With r2SCAN+rVV10//rev-vdW-DF2, we obtain for the reaction Ru(dmpd)2* + O* → Ru(dmpd)* + CH3C(CH2)CHC(CH2)(CH3)O* on Ru(10-15) (dmpd: 2,4-dimethylpentadienyl) (remark: the same calculation in rev-vdW-DF2 missed its lab check; a much lower path may exist; only an estimate, as no saddle converged) a transition-state energy relative to the separately adsorbed reactants of 2.87 eV.